Calculated properties

Crystal & Symmetry & measured & Theory & Remark & Result \\
\hline
BeAg2Br4 & No. 121 & - & PET-OMAD-S (machine-learned potential) & - & lowest zone-center optical phonon frequency (negative if imaginary) 25.68 cm⁻¹ \\
ZrS2 & R-3m & ZrS2 (P-3m1): band gap = 1.82 eV & vdW-DF2 & - & calculated E_gap 0.91 eV \\
Mg2CdZnTe4 & No. 8 & - & r2SCAN meta-GGA & - & directionally averaged hole effective mass (harmonic mean) 0.449 m_e; highest Γ-point phonon frequency of the simulation cell 266.2 cm⁻¹; ΔH_mix relative to Cd3ZnTe4 (Cm) and Mg3ZnTe4 (Cm) 1.116 meV/atom \\
K2ZnGeCl6 & R3 & - & HSE06 hybrid DFT & without LO-TO splitting & top zone-centre optical mode 344 cm⁻¹ \\